Computed values

| Compound | Space group | Functional | Result |
|---|---|---|---|
| rhombohedral MgIn2SnO6 (magnesium indium tin oxide) | R3, no. 146 | DFT (r2SCAN) | bulk over shear modulus 2.13; longitudinal sound speed 6.39 km/s; transverse sound speed 3.43 km/s; mean sound speed 3.83 km/s; Debye temperature 499 K; minimum lattice thermal conductivity 1.4 W/(m K) |
| tetragonal LiAgGa2Te4 (lithium silver gallium telluride) | I-4, no. 82 | hybrid DFT (HSE06) | computed band gap 1.98 eV |